{"formula": "adsorbed Ta monomer on clean NiSi(010) (Miller indices referred to the Pnma cell with shortest edge b)", "xc": "r²SCAN+rVV10", "remark": "a lower site may have been missed; probably depends on the cell's size; the thin slab distorts; the surface is metastable, as it has a lower form", "d_min(adatom–Ni) at the saddle point of the lowest-energy hopping path [Å]": 2.36, "Δz from the clean surface's topmost atom, at the saddle point of the hop with the lowest activation energy [Å]": 0.31, "Bader charge at the saddle point of the lowest-barrier hop [e]": 1.04, "Hirshfeld spin moment (absolute value) of the diffusing adatom at the top of the lowest hopping barrier [Bohr magnetons]": 0.00}
{"formula": "Ta adatom on Ni(100)", "xc": "RPBE", "d_min(adatom–Ni) at the saddle point of the lowest-energy hopping path [Å]": 2.19, "Δz from the clean surface's topmost atom, at the saddle point of the hop with the lowest activation energy [Å]": 1.48, "Bader charge at the saddle point of the lowest-barrier hop [e]": 0.82, "Hirshfeld spin moment (absolute value) of the diffusing adatom at the top of the lowest hopping barrier [Bohr magnetons]": 0.38}